Relaxed structures from a DFT study of C on Ge's site next to S on Ge's site in Ge (Fd-3m); at the measured lattice

They can include metastable forms, forms that only their symmetry keeps from distorting, and reference structures, such as a clean host or a free molecule. Many lattices were held, and may come from another functional. Learned potentials proposed many of the starting structures, and made any amorphous part.

A supercell with the defect (1 C, 62 Ge and 1 S atoms), relaxed in r2SCAN:
64
Lattice="-11.3141 0.0001 0 -0.0001 11.3155 0 0 0 -11.3156" pbc="T T T"
Ge -10.727 0.587 -10.936
Ge -4.911 0.68 -10.645
Ge -7.784 3.531 -10.597
Ge -2.129 3.525 -10.601
Ge -10.634 6.404 -10.645
Ge -7.789 9.186 -10.601
Ge -5.001 6.314 -10.548
S -2.248 9.067 -10.478
Ge -0.688 2.036 -9.315
Ge -9.279 10.627 -9.315
Ge -6.348 2.091 -9.204
Ge -3.557 4.905 -9.174
Ge -9.224 4.967 -9.204
Ge -6.409 7.758 -9.174
Ge -0.773 7.724 -9.137
Ge -3.591 10.543 -9.137
Ge -7.822 0.682 -7.83
Ge -2.085 0.681 -7.817
Ge -10.632 3.493 -7.83
Ge -4.971 3.498 -7.758
Ge -7.817 6.344 -7.758
Ge -10.633 9.23 -7.817
Ge -2.185 6.314 -7.73
Ge -5.001 9.13 -7.73
Ge -9.181 2.133 -6.405
Ge -3.524 2.092 -6.379
Ge -6.374 4.941 -6.355
Ge -0.693 4.941 -6.358
Ge -9.222 7.791 -6.379
Ge -6.374 10.622 -6.358
Ge -3.556 7.759 -6.32
Ge -0.702 10.614 -6.348
Ge -10.581 0.734 -4.967
Ge -4.902 0.682 -4.91
Ge -7.783 3.531 -4.946
Ge -2.132 3.531 -4.944
Ge -4.971 6.344 -4.912
Ge -10.632 6.413 -4.91
Ge -7.783 9.183 -4.943
Ge -2.129 9.186 -4.94
Ge -6.324 2.133 -3.548
Ge -0.681 2.136 -3.549
Ge -9.181 4.99 -3.548
Ge -3.525 4.967 -3.504
Ge -6.348 7.79 -3.504
Ge -0.687 7.899 -3.452
Ge -9.178 10.635 -3.549
Ge -3.416 10.628 -3.452
Ge -7.761 0.734 -2.147
Ge -4.9 3.494 -2.097
Ge -10.58 3.553 -2.147
Ge -7.821 6.415 -2.097
Ge -2.084 6.404 -2.094
Ge -4.911 9.231 -2.094
Ge -1.796 0.59 -2.005
Ge -10.724 9.52 -2.005
C -0.228 11.087 -1.189
Ge -3.415 2.037 -0.726
Ge -9.18 2.134 -0.731
Ge -6.373 4.942 -0.723
Ge -0.702 4.934 -0.711
Ge -9.277 7.9 -0.726
Ge -6.38 10.613 -0.711
Ge -3.591 7.724 -0.64

A supercell with the defect (1 C, 62 Ge and 1 S atoms), relaxed in HSE06:
64
Lattice="-11.3141 0.0001 0 -0.0001 11.3155 0 0 0 -11.3156" pbc="T T T"
Ge -10.736 0.579 -10.944
Ge -4.908 0.683 -10.644
Ge -7.782 3.532 -10.603
Ge -2.123 3.53 -10.607
Ge -10.631 6.407 -10.644
Ge -7.784 9.192 -10.607
Ge -5.004 6.31 -10.543
S -2.268 9.047 -10.459
Ge -0.687 2.035 -9.322
Ge -9.28 10.629 -9.322
Ge -6.349 2.094 -9.206
Ge -3.554 4.902 -9.177
Ge -9.22 4.965 -9.206
Ge -6.412 7.761 -9.177
Ge -0.778 7.72 -9.133
Ge -3.595 10.537 -9.134
Ge -7.824 0.684 -7.834
Ge -2.086 0.683 -7.82
Ge -10.63 3.491 -7.834
Ge -4.969 3.498 -7.76
Ge -7.817 6.346 -7.76
Ge -10.631 9.23 -7.82
Ge -2.189 6.31 -7.726
Ge -5.005 9.126 -7.726
Ge -9.183 2.132 -6.403
Ge -3.523 2.095 -6.378
Ge -6.369 4.945 -6.359
Ge -0.69 4.942 -6.359
Ge -9.219 7.793 -6.378
Ge -6.372 10.626 -6.359
Ge -0.697 10.618 -6.355
Ge -3.553 7.762 -6.317
Ge -10.582 0.732 -4.962
Ge -4.898 0.684 -4.908
Ge -7.781 3.534 -4.949
Ge -2.126 3.533 -4.946
Ge -4.969 6.346 -4.912
Ge -10.63 6.417 -4.908
Ge -7.782 9.189 -4.946
Ge -2.123 9.192 -4.945
Ge -6.327 2.132 -3.546
Ge -0.686 2.132 -3.545
Ge -9.183 4.988 -3.546
Ge -3.523 4.966 -3.507
Ge -6.349 7.793 -3.507
Ge -0.686 7.906 -3.451
Ge -9.183 10.629 -3.545
Ge -3.409 10.63 -3.451
Ge -7.767 0.732 -2.145
Ge -10.582 3.548 -2.145
Ge -4.896 3.492 -2.099
Ge -7.823 6.419 -2.099
Ge -2.085 6.407 -2.097
Ge -4.908 9.23 -2.097
Ge -1.787 0.581 -1.997
Ge -10.733 9.528 -1.997
C -0.251 11.065 -1.166
Ge -3.408 2.036 -0.728
Ge -9.184 2.13 -0.725
Ge -6.371 4.944 -0.726
Ge -0.697 4.942 -0.716
Ge -9.279 7.907 -0.728
Ge -6.373 10.618 -0.716
Ge -3.595 7.721 -0.635

A supercell with the defect (1 C, 62 Ge and 1 S atoms), relaxed in PBEsol:
64
Lattice="-11.3141 0.0001 0 -0.0001 11.3155 0 0 0 -11.3156" pbc="T T T"
Ge -10.734 0.58 -10.933
Ge -4.906 0.682 -10.642
Ge -7.784 3.53 -10.594
Ge -2.124 3.533 -10.607
Ge -10.632 6.409 -10.642
Ge -7.781 9.192 -10.607
Ge -5.007 6.308 -10.542
S -2.235 9.08 -10.488
Ge -0.691 2.036 -9.321
Ge -9.278 10.625 -9.321
Ge -6.347 2.09 -9.204
Ge -3.557 4.901 -9.176
Ge -9.225 4.967 -9.204
Ge -6.414 7.758 -9.176
Ge -0.781 7.722 -9.133
Ge -3.593 10.535 -9.133
Ge -7.828 0.68 -7.833
Ge -2.089 0.684 -7.818
Ge -10.634 3.487 -7.833
Ge -4.971 3.495 -7.758
Ge -7.82 6.344 -7.758
Ge -10.631 9.226 -7.818
Ge -2.193 6.308 -7.724
Ge -5.007 9.122 -7.724
Ge -9.181 2.133 -6.405
Ge -3.525 2.093 -6.377
Ge -6.369 4.946 -6.359
Ge -0.689 4.941 -6.361
Ge -9.221 7.79 -6.377
Ge -6.373 10.627 -6.361
Ge -0.697 10.619 -6.356
Ge -3.555 7.76 -6.315
Ge -10.582 0.733 -4.964
Ge -4.903 0.68 -4.907
Ge -7.781 3.533 -4.948
Ge -2.135 3.533 -4.943
Ge -4.971 6.344 -4.908
Ge -10.634 6.412 -4.907
Ge -7.782 9.181 -4.943
Ge -2.123 9.192 -4.948
Ge -6.326 2.132 -3.548
Ge -0.682 2.136 -3.547
Ge -9.182 4.989 -3.548
Ge -3.526 4.967 -3.502
Ge -6.347 7.79 -3.502
Ge -0.688 7.903 -3.455
Ge -9.179 10.633 -3.547
Ge -3.412 10.627 -3.455
Ge -7.765 0.732 -2.143
Ge -10.582 3.55 -2.143
Ge -4.899 3.487 -2.096
Ge -7.827 6.416 -2.096
Ge -2.088 6.408 -2.095
Ge -4.907 9.227 -2.095
Ge -1.799 0.587 -2.005
Ge -10.727 9.516 -2.005
C -0.229 11.086 -1.191
Ge -3.408 2.038 -0.725
Ge -9.184 2.13 -0.725
Ge -6.372 4.943 -0.728
Ge -0.697 4.944 -0.716
Ge -9.276 7.907 -0.725
Ge -6.371 10.618 -0.716
Ge -3.591 7.724 -0.632

A supercell with the defect (1 C, 62 Ge and 1 S atoms), relaxed in RPBE:
64
Lattice="-11.3141 0.0001 0 -0.0001 11.3155 0 0 0 -11.3156" pbc="T T T"
Ge -10.74 0.574 -10.924
Ge -4.906 0.683 -10.642
Ge -7.78 3.534 -10.596
Ge -2.124 3.533 -10.607
Ge -10.631 6.409 -10.642
Ge -7.781 9.192 -10.607
Ge -5.002 6.313 -10.543
S -2.21 9.105 -10.514
Ge -0.69 2.035 -9.319
Ge -9.28 10.625 -9.319
Ge -6.349 2.09 -9.205
Ge -3.557 4.9 -9.175
Ge -9.225 4.966 -9.205
Ge -6.415 7.758 -9.175
Ge -0.78 7.73 -9.141
Ge -3.585 10.535 -9.141
Ge -7.829 0.681 -7.835
Ge -2.089 0.684 -7.819
Ge -10.634 3.486 -7.835
Ge -4.972 3.494 -7.757
Ge -7.82 6.343 -7.757
Ge -10.63 9.226 -7.819
Ge -2.191 6.312 -7.728
Ge -5.003 9.124 -7.728
Ge -9.183 2.132 -6.403
Ge -3.524 2.092 -6.376
Ge -6.37 4.945 -6.358
Ge -0.685 4.944 -6.363
Ge -9.222 7.791 -6.377
Ge -6.37 10.631 -6.363
Ge -0.697 10.618 -6.354
Ge -3.555 7.76 -6.314
Ge -10.583 0.731 -4.96
Ge -4.9 0.68 -4.905
Ge -7.782 3.533 -4.948
Ge -2.133 3.536 -4.947
Ge -4.971 6.343 -4.907
Ge -10.634 6.415 -4.905
Ge -7.779 9.183 -4.947
Ge -2.124 9.192 -4.947
Ge -6.328 2.131 -3.546
Ge -0.693 2.132 -3.544
Ge -9.183 4.987 -3.546
Ge -3.525 4.966 -3.502
Ge -6.349 7.79 -3.502
Ge -0.688 7.901 -3.453
Ge -9.182 10.623 -3.544
Ge -3.414 10.627 -3.453
Ge -7.769 0.731 -2.143
Ge -10.583 3.546 -2.143
Ge -4.897 3.487 -2.096
Ge -7.828 6.418 -2.096
Ge -2.088 6.408 -2.096
Ge -4.907 9.227 -2.096
Ge -1.808 0.58 -1.997
Ge -10.734 9.507 -1.997
C -0.237 11.078 -1.183
Ge -3.411 2.037 -0.725
Ge -9.186 2.128 -0.716
Ge -6.369 4.946 -0.732
Ge -0.697 4.942 -0.716
Ge -9.277 7.904 -0.725
Ge -6.373 10.618 -0.716
Ge -3.584 7.731 -0.632
